{"formula": "(101) surface of α-cristobalite SiO₂ with an areal chlorine density of 4.9 nm⁻²", "case": "reaction Cl* + MoOCl4 → MoOCl5* (bound by one of its O in the place of that Cl), A = 1.63 nm², P = 10 Pa", "xc": "transition-state theory on rev-vdW-DF2//r2SCAN+rVV10", "remark": "this method missed its lab check on sticking probabilities; with estimated vibrations", "activation energy of the reaction from the adsorbed state, from the local Arrhenius slope at 250 °C [eV]": 1.31, "log10 of the forward rate constant from the adsorbed state (s⁻¹) at 250 °C": -1.3, "base-10 logarithm of the reverse rate coefficient in s⁻¹ at 250 °C": 2.0, "log10 of the forward turnover frequency in s⁻¹ at 250 °C, neglecting the reverse reaction": -11.1}
{"formula": "a-HfO₂ with a surface OH coverage of 6.7 per nm²", "case": "(cyclopentadienyl)tris(dimethylamido)hafnium adsorbed on a full inhibitor layer of 1,2,4-triazole (bound by triazole + OH* → C2H2N3* + H2O; 4.2 per nm²), surface cell area 1.19 nm²", "xc": "optB88-vdW//r2SCAN+rVV10", "remark": "not checked against measurements; one patch of a glass that a learned potential made", "molecular adsorption energy (negative if bound) [eV]": -1.18}
{"formula": "clean TiN(100) surface", "case": "Mo(CO)6 adsorbed on a full inhibitor layer of benzenethiol (bound by PhSH → C6H5S* + ½ H2; 2.8 per nm²), surface cell area 1.78 nm²", "xc": "transition-state theory on rev-vdW-DF2//r2SCAN+rVV10", "remark": "not checked against measurements; its electronic state is in doubt; with estimated vibrations", "log10 of the rate constant for non-dissociative desorption in s⁻¹ at 150 °C": 12.7}
{"formula": "bare tungsten(110)", "case": "reaction [C4H10O3P]H* + Hf(OtBu)4 → [C4H10O3P]Hf(OtBu)3* + tBuOH (Hf(OtBu)4 = tetrakis(tert-butoxo)hafnium) at a full inhibitor layer of butylphosphonic acid (bound by BuPO3H2 → PC4H10O3* + ½ H2; 5.4 per nm²), less one molecule per cell,, A = 1.48 nm², P = 10 Pa", "xc": "transition-state theory on optB88-vdW//r2SCAN+rVV10", "remark": "not checked against measurements; a product has no bond to the surface, and might desorb; the reference layer relaxed to a lower form; with estimated vibrations", "common logarithm of k_des in s⁻¹ for the volatile product at 250 °C": 10.3}
{"formula": "bare ruthenium(0001)", "case": "HfCl4 adsorbed on a full inhibitor layer of (dimethylamino)dimethyl(octyl)silane (bound by SiMe2(nOct)(NMe2) → SiC12H28N* + ½ H2; 1.9 per nm²), less one molecule per cell,, A = 1.57 nm², P = 10 Pa", "xc": "transition-state theory on rev-vdW-DF2//r2SCAN+rVV10", "remark": "not checked against measurements; it binds more strongly between the inhibitors; the reference layer relaxed to a lower form; with estimated vibrations", "log10 θeq of the intact molecule at 250 °C, neglecting reactions": -9.5}